Simulation summary

GGA-PBE run on PtCoO2 delafossite(11-20) surface, film thickness 8.6 Å finished: surface energy γ = 1.56 J m-2
LDA run on Sb4Se5S, free-standing 2D crystal finished: IP = 5.83 eV